With HSE06 on r²SCAN geometries, we obtain for a Ga atom (bonded to 5 O; 3.41 Å from the defect) at interstitial H (charge -1; as H on metal; nearest metals Zn at 1.6 Å, Zn at 1.8 Å, Ga at 2.8 Å, Ga at 3.0 Å and In at 3.1 Å) in amorphous phase of InGaZnO4 (3 K/ps quench) (remark: such values missed their lab check; a learned potential made the glass; usually not the lowest form at this charge) a ⁷¹Ga C_Q of 11.3 MHz.